r²SCAN, of the electrons alone, at long wavelengths gives La1 O4 Y1 (Cm) a birefringence δ of 0.110 and a n of 2.010.